Computed values

According to r²SCAN, the (110) surface of TaPd5Zn4 [P4/mmm] (6.0 Å film) has a D(E) averaged from about 0.2 eV below to about 0.2 eV above EF of 0.360 states/eV per atom.

At the r2SCAN+SOC level, InSnBi [I4mm] shows a D(E) averaged from about 0.2 eV below to about 0.2 eV above EF of 0.493 states/eV per atom and a Fermi-surface average of vF of 9.928 10⁵ m/s.

According to HSE, Se-site As (As_Se) in RbNa₂TaSe₄ [I4̄2m] (1/16 substitution) has a theoretical max. energy gap near EF of 1.464 eV, a theoretical electronic gap between occupied and empty levels of 0.953 eV, a net spin magnetisation per cell of 1 μ_B and a maximum local spin moment of 0.323 μ_B.

According to r2SCAN+D3(BJ), the (100) surface of TaAsO5 [P4/n] (16.6 Å film) has a surface energy γ of 1.44 J m-2.

At the HSE level, TaTi₃Mo₂Pt₂ [I4mm] shows an average volume per atom of 15.8 Å³/atom.

At the DFT-LDA level, Mg3Y3Hg3Tl2In [Imm2] shows a D(E) averaged from about 0.4 eV below to about 0.4 eV above EF of 0.329 states/eV per atom.

At the DFT-LDA level, O-site P (P_O) (site 1 of 2) in CdBi₂PbO₆ [R3] (1/24 substitution) shows a net spin magnetisation per cell of 1 μ_B and a maximum local spin moment of 0.549 μ_B.

At the HSE level, a neutral Cd vacancy (V_Cd) in Ba₂CdBi₂ [Cmc2₁] (supercell of 30 atoms) shows a theoretical max. energy gap near EF of 0.468 eV and a theoretical electronic gap between occupied and empty levels of 0.000 eV.

At the r2SCAN+rVV10 level, O-site N (N_O) in Ba₂TiMoO₆ [I4/mmm] (1/18 substitution) (remark: doubtful: it includes the strain energy of another functional's geometry) shows a substitutional energy of 2.97 eV.

According to r²SCAN, Co-site Ir (Ir_Co) in Co₂ZrSi₂ [I4/mmm] (10% Ir-doped) has a lattice parameter a of 3.744 Å, a cell parameter along the c axis of 9.645 Å, an avg. dopant–NN distance (4 neighbors) of 2.318 Å and a relative change in volume per atom of 1.802 %.

At the GGA-PBEsol level, Co₂AgAl₄ [R3m] shows a D(E) averaged from about 0.2 eV below to about 0.2 eV above EF of 0.650 states/eV per atom, a spin polarization near EF of -32.05 % and a maximum local spin moment of 0.907 μ_B.

According to GGA-PBEsol, Y2ScAg [P4/mmm] (remark: without LO-TO splitting) has a highest phonon wavenumber at q = 0 (without LO–TO splitting) of 177 1/cm.

At the r2SCAN+rVV10 level, Cr₅Ir₄ [I4/mmm] shows an average volume per atom of 12.7 Å³/atom.

At the GGA-PBEsol level, Ca₂RhGeSn [C2/m] shows a lowest ω_opt(Γ) (< 0 if imaginary) of 69.53 1/cm.

According to PET-OMat-S (machine-learned potential), ordered Sc₀.₁Ga₀.₁Al₀.₈N [C2/m] has an average volume per atom of 8.9 Å³/atom.

According to BEEF-vdW, a (110) film of Ti₂VSn (≈12-Å-thick layer with the outermost Sn substituted by Pb, indices in the ordered crystal's lattice basis) (remark: doubtful: the cells may be in different spin or electronic states, so their differences needn't come from the stated change) has a magnetization M of 0.18 μB per atom.

At the GGA-PBEsol level, Co₂IrNi₃GeSi₅ [Pmm2] shows a magnetization M of 0.07 μB per atom.

According to optB86b-vdW, the (100) surface of CaIrPtSi2 [P4/nmm] (8.2 Å film) has a D(E) averaged from about 0.2 eV below to about 0.2 eV above EF of 0.543 states/eV per atom.

At the TASK level, MgPb₄S₄Se [C2/m] shows a hole effective mass mh* harmonically averaged over directions of 0.257 m0.

At the rev-vdW-DF2 level, La-site Y (Y_La) in LaRuSi₂ [P2₁/m] (1/8 substitution) shows a D(E) averaged from about 0.4 eV below to about 0.4 eV above EF of 0.412 states/eV per atom.

According to r²SCAN, a neutral Li vacancy (Vac_Li) in Li₂VF₆ [P4₂/mnm] (supercell of 36 atoms) has a net spin magnetisation per cell of 3 μ_B and a maximum local spin moment of 0.834 μ_B.

According to r2SCAN+D4, the (11-20) surface of Hg3S2Se [P3m1] (4.2 Å film) has a CBM depth below vacuum of 4.23 eV.

At the HSE12s level, the (112̄0) facet of Au₂Sb [P6₃/mmc] (10.4 Å thick layer) shows a theoretical E_gap of 0.00 eV.

According to r²SCAN, Fe-site Co (Co_Fe) in monoclinic iron(III) arsenate (1/8 substitution) (remark: not the ground state) has a lattice parameter a of 5.046 Å, a cell length b of 8.131 Å, a cell parameter along the c axis of 7.957 Å, an avg. dopant–NN distance (5 neighbors) of 1.936 Å and a relative change in volume per atom of -0.234 %.

According to r2SCAN+SOC, a neutral Al-on-Rh antisite in RhPdCuAl [F-43m] (32-atom cell) has a D(E) averaged from about 0.4 eV below to about 0.4 eV above EF of 0.295 states/eV per atom.

At the SevenNet-l3i5 (machine-learned potential) level, Li₂PbGeSe₄ [I4̄2m] (remark: without LO-TO splitting) shows a highest phonon wavenumber at q = 0 (without LO–TO splitting) of 322 1/cm.

According to HSE, the (100) facet of Ga₃N₂P [C2] (10.1 Å thick layer) has a theoretical E_gap of 2.15 eV.

At the r²SCAN level, In-site Cd (Cd_In) in Ca₂Au₃InAl₄ [P4̄m2] (1/4 substitution) shows a lattice parameter a of 4.354 Å, a cell parameter along the c axis of 10.92 Å, an avg. dopant–NN distance (4 neighbors) of 2.668 Å and a relative change in volume per atom of -0.246 %.

According to DFT-LDA, the (100) facet of CrIr₂Rh [I4/mmm] (7.5 Å thick layer) (remark: doubtful: it includes the strain energy of another functional's geometry) has a surface energy γ of 3.71 J m-2.

At the r²SCAN level, the (100) surface of La2Ni2Ga [P4/mbm] (7.2 Å film) shows a ⟨dNN⟩ of 2.561 Å, a slab thickness between the outermost nuclei of 6.579 Å and a shortest interatomic distance of 2.496 Å.

At the PET-OMAD-S (machine-learned potential) level, a neutral vanadium vacancy (Vac_V) (next to 3 C and 3 N) in Nb₃V₂C₂N₃ [P3m1] (40-atom supercell, referenced to the pure elements) shows a ΔEf of 5.24 eV.

At the r²SCAN level, Te-site Se (Se_Te) (site 1 of 2) in Sc₄SbTe₃ [C2/m] (1/18 substitution) shows a lattice parameter a of 8.312 Å, a cell length b of 11.75 Å, a cell parameter along the c axis of 4.149 Å, an avg. dopant–NN distance (6 neighbors) of 2.793 Å and a relative change in volume per atom of -0.970 %.